DFT results

| Compound | Symmetry | Method | Remark | Result |
|---|---|---|---|---|
| Ga2Al3Sb5 | C2 | DFT (r2SCAN) | - | G$_H$ 33.18 GPa; polycrystalline Young's modulus (Hill) 82.92 GPa; ν$_{VRH}$ 0.250; empirical Vickers hardness estimate 5.010 GPa; longitudinal wave velocity of the polycrystalline aggregate 4.599 km/s |
| Ga$_5$AlPBi$_5$ | P3m1 | PET-OMat-S (machine-learned potential) | - | frequency of the lowest Γ-point optical mode (negative values denote imaginary frequencies) 20.17 cm^-1 |
| Rb2CuAgZn2Se4 | C2/m | DFT (r2SCAN) | without LO-TO splitting | maximum zone-center phonon frequency (no LO-TO splitting) 311 cm^-1 |
| ZnAgGaTe3 | Cm | DFT (r2SCAN) | - | ⟨d⟩ from the Zn site to its 4 NNs 2.649 Å |